Computed values

When a neutral vacant Cu site in NiCu$_{2}$ (#71) (supercell of 27 atoms) is calculated with r2SCAN, the mean outward relaxation of the nearest neighbours around the defect is -0.024 Å and the largest displacement of a host atom is 0.063 Å.